DFT results

Mg3Sc5MnSi6 (C2/m) (distant dopant pair) was studied in SevenNet-l3i5 (machine-learned potential), where its interaction energy of the pair (negative for attraction) equals -0.112 eV.
Ca2Au4SO7 (P1) (two dopants in close proximity) was studied in SevenNet-0 (machine-learned potential), where its interaction energy of the pair (negative for attraction) equals -0.330 eV.
K8CaSe9 (P1) (two dopants in close proximity) was studied in PET-MAD-S 1.6 (machine-learned potential), where its interaction energy of the pair (negative for attraction) equals 0.650 eV.
Within HSE06, GaPb7S4Te4 (P1) (middle dopant pair) (remark: doubtful: it includes the strain energy of another functional's geometry) is found to have an interaction energy of the pair (negative for attraction) of -0.679 eV.
Within PET-OMat-S (machine-learned potential), Sn2Bi10Se9O12 (Cm) (distant dopant pair) (remark: doubtful: the cells may differ in a second way, such as a distortion that only some of them made, so their differences needn't come from the stated change) is found to have an interaction energy of the pair (negative for attraction) of 0.185 eV.
Ba4Mg2AsO5 (P1) (middle dopant pair) was studied in r²SCAN (remark: doubtful), where its interaction energy of the pair (negative for attraction) equals -2.326 eV.
Sc9SbGe6 (P1) (middle dopant pair) was studied in HSE06 (remark: doubtful: it includes the strain energy of another functional's geometry), where its interaction energy of the pair (negative for attraction) equals -0.801 eV.
Within optB88-vdW, Zn8AgSe9 (R3m) (far pair) (remark: doubtful: it includes the strain energy of another functional's geometry) is found to have an interaction energy of the pair (negative for attraction) of -0.108 eV.
PdB11Si4 (P1) (two dopants in close proximity) was studied in HSE06 (remark: doubtful: it includes the strain energy of another functional's geometry), where its interaction energy of the pair (negative for attraction) equals -4.885 eV.
Ti8AlS9 (Cc) (middle dopant pair) was studied in HSE06 (remark: doubtful: it includes the strain energy of another functional's geometry), where its interaction energy of the pair (negative for attraction) equals 0.122 eV.
Within HSE06, Be7FeCu8 (Cmmm) (middle dopant pair) (remark: doubtful: it includes the strain energy of another functional's geometry) is found to have an interaction energy of the pair (negative for attraction) of -0.407 eV.
Within PET-OMat-S+D3(BJ) (machine-learned potential), Zr6Si2O15F (Cm) (distant dopant pair) (remark: doubtful: the cells may differ in a second way, such as a distortion that only some of them made, so their differences needn't come from the stated change) is found to have an interaction energy of the pair (negative for attraction) of 1.466 eV.